* ScAg$_2$Zn (P4mm), (1 1 0)-oriented surface, 4.7 Å thick film: LDA density of states N(E) averaged over approximately E$_F$ ± 0.2 eV 0.848 states/eV per atom
* AuCu$_2$ (I4$_1$/amd), (0 0 1)-oriented surface, 11.5 Å thick film: r2SCAN surface energy σ 1.2 J/m^2
* VWAsP (Pmn2$_1$), (0 1 0)-oriented surface, 17.1 Å thick film: HSE06 density of states N(E) averaged over approximately E$_F$ ± 0.2 eV 0.360 states/eV per atom
* CoPt$_2$Pd$_2$ (I4/mmm), (1 1 0)-oriented surface, 5.7 Å thick film: r2SCAN E$_{vac}$ − E$_F$ 5.1 eV